{"formula": "Ba3HfZr2O9", "sg": "P4/mmm", "xc": "GGA-PBE", "remark": "doubtful", "hole eff. mass (directional harmonic avg.) [m₀]": 1.270}
{"formula": "MgBeSe2", "sg": "P63mc", "xc": "PBEsol+D3(BJ)", "hole eff. mass (directional harmonic avg.) [m₀]": 0.527}
{"formula": "YSc3Al2N6", "sg": "C2, monoclinic", "case": "under biaxial strain of +1% in the (001) plane", "xc": "r²SCAN", "hole eff. mass (directional harmonic avg.) [m₀]": 0.414, "E_strain [meV/atom]": 3.395, "mean in-plane stress σ∥ (positive = tensile) [GPa]": 4.847}
{"formula": "ordered Sr0.5Ca0.5SnO3", "sg": "Fm-3m, cubic", "case": "under 7.5 GPa", "xc": "r²SCAN", "remark": "doubtful", "hole eff. mass (directional harmonic avg.) [m₀]": 1.005}
{"formula": "KScSn2O6", "sg": "P4/mmm, tetragonal", "xc": "GGA-PBE", "hole eff. mass (directional harmonic avg.) [m₀]": 1.512}
{"formula": "ordered Ge0.5Si0.5O2", "sg": "P321, trigonal", "xc": "SCAN", "remark": "doubtful", "hole eff. mass (directional harmonic avg.) [m₀]": 2.139}
{"formula": "ordered CsBr0.5I0.5", "sg": "P4/mmm, tetragonal", "xc": "GGA-PBEsol", "remark": "doubtful", "hole eff. mass (directional harmonic avg.) [m₀]": 1.103}
{"formula": "Li2FeO3", "sg": "Cmc21, orthorhombic", "case": "under biaxial strain of +2% in the (100) plane", "xc": "GGA-PBEsol", "remark": "doubtful", "hole eff. mass (directional harmonic avg.) [m₀]": 3.751}